1. Ca3BiClBr2 (space group P4/mmm, #123): SevenNet-0+D3(BJ) (machine-learned potential) lowest optical phonon at the zone centre (negative if imaginary) -34.66 cm⁻¹
2. TaWZr2S8 (space group P3m1, #156): rVV10 lowest optical phonon at the zone centre (negative if imaginary) 13.45 cm⁻¹
3. Y3Cu4As4 (space group Immm, #71): DFT (PBEsol) lowest optical phonon at the zone centre (negative if imaginary) 25.25 cm⁻¹
4. Pb3ZnS2Se2 (space group R3m, #160): PET-MAD-S 1.6 (machine-learned potential) lowest optical phonon at the zone centre (negative if imaginary) -37.02 cm⁻¹
5. In4NP2As (space group Pm, #6): DFT (PBEsol) lowest optical phonon at the zone centre (negative if imaginary) 41.27 cm⁻¹
6. HgGaSbSe (space group R3m, #160): PBEsol+D3(BJ) lowest optical phonon at the zone centre (negative if imaginary) 26.28 cm⁻¹
7. Ti3Cr2 (space group R-3m, #166): MACE-MPA-0 (machine-learned potential) lowest optical phonon at the zone centre (negative if imaginary) 172.7 cm⁻¹
8. V2CrMn3 (space group R-3m, #166): HSE12s lowest optical phonon at the zone centre (negative if imaginary) 162.8 cm⁻¹
9. AgCu2AsSe4 (space group P-42m): r2SCAN meta-GGA (remark: doubtful: it relaxed to a cell whose proportions differ from the given one's by over 8%) lowest optical phonon at the zone centre (negative if imaginary) -58.93 cm⁻¹
10. Hf4Te5S (space group C2/m, #12): PET-MAD-S 1.6 (machine-learned potential) lowest optical phonon at the zone centre (negative if imaginary) 46.21 cm⁻¹
11. CuAgBi2O4 (space group P1, #1): MACE-MPA-0 (machine-learned potential) lowest optical phonon at the zone centre (negative if imaginary) 43.42 cm⁻¹
12. Ni2Cu4In7Sn (space group Pm, #6): MACE-MPA-0 (machine-learned potential) lowest optical phonon at the zone centre (negative if imaginary) 43.08 cm⁻¹
13. Co3Ni2Si5 (space group P4/mmm): DFT (PBEsol) lowest optical phonon at the zone centre (negative if imaginary) 68.65 cm⁻¹
14. Tl2PdO2 (space group Immm, #71): DFT-LDA lowest optical phonon at the zone centre (negative if imaginary) -40.16 cm⁻¹
15. LaNi3PtAl6 (space group Amm2, #38): SevenNet-0 (machine-learned potential) lowest optical phonon at the zone centre (negative if imaginary) 67.35 cm⁻¹
16. Sr2CdGeN (space group P21/m): HSE06 hybrid DFT lowest optical phonon at the zone centre (negative if imaginary) 36.40 cm⁻¹
17. La2Rh4FeP3 (space group P-4m2): PET-OMat-S (machine-learned potential) lowest optical phonon at the zone centre (negative if imaginary) 87.83 cm⁻¹
18. Nb4PbC2 (space group R-3m, #166): PET-MAD-S 1.6 (machine-learned potential) lowest optical phonon at the zone centre (negative if imaginary) 50.70 cm⁻¹
19. Ca3Al2O6 (space group I4/mmm): rigid-ion Morse (force field) lowest optical phonon at the zone centre (negative if imaginary) 112.2 cm⁻¹
20. Ga4SeS3 (space group Cmmm, #65): PET-OMAD-S (machine-learned potential) lowest optical phonon at the zone centre (negative if imaginary) 59.52 cm⁻¹
21. InAl4Sb2As3 (space group I-4m2, #119): DFT-LDA lowest optical phonon at the zone centre (negative if imaginary) 50.94 cm⁻¹
22. Ba2UMgS6 (space group Fm-3m, #225): DFT (PBEsol) lowest optical phonon at the zone centre (negative if imaginary) -93.30 cm⁻¹
23. Ba3Zn4Ge2 (space group C2/m, #12): PET-MAD-S 1.6 (machine-learned potential) lowest optical phonon at the zone centre (negative if imaginary) 48.10 cm⁻¹
24. Ca3In2As4 (space group C2/m, #12): DFT (PBEsol) lowest optical phonon at the zone centre (negative if imaginary) 24.59 cm⁻¹